Simulation summary

When the reaction Hf* + 4 F* + 3 Hacac(g) → Hf vacancy + HfF(acac)3(g) + 3 HF(g) at a top Hf atom (originally bonded to 6 F; already out on the surface, 6.3 Å from its lattice site) on fluorinated monoclinic HfO2(-111) surface at a F coverage of 18.3 nm⁻² (after surface restructuring, in a cell of 1.31 nm²) is calculated with RPBE//r²SCAN+rVV10 (remark: r2SCAN+rVV10 missed its lab check on which materials etch; the surface has many rebuilt forms, and lower ones may exist; the surface is metastable, as it has a lower form), the overall reaction energy per atom removed is 1.88 eV.

We ran rev-vdW-DF2//r²SCAN+rVV10 on the reaction Al* + 3 F* + 2 NH3(g) → AlF(NH2)2(g) + 2 HF(g) at the added Al atom (originally bonded to 5 F) on α-AlF3(01-12) plus one AlF3 unit (surface area of 1.92 nm² per cell) (remark: r2SCAN+rVV10 missed its lab check on which materials etch) and found that its overall reaction energy per atom removed is 4.68 eV.

We ran RPBE//r²SCAN+rVV10 on the reaction Ag* + Cl* + CO(g) → Ag vacancy + AgCl(CO)(g) at a top Ag atom (originally bonded to 4 Cl) on (100)-oriented AgCl surface (surface area of 1.81 nm² per cell) (remark: not checked against measurements; the whole slab distorted, so it may not be the real surface) and found that its overall reaction energy per atom removed is -0.16 eV.

We ran HSE06-D3(BJ)//r²SCAN+rVV10 on the reaction La* + 3 Cl* + 3 Htfac(g) → La vacancy + La(tfac)3(g) + 3 HCl(g) (tfac = trifluoroacetylacetonate) at a top La atom (originally bonded to 8 Cl) on LaCl3(10-10) (1.96 nm² cell) (remark: r2SCAN+rVV10 missed its lab check on which materials etch) and found that its overall reaction energy per atom removed is 4.11 eV.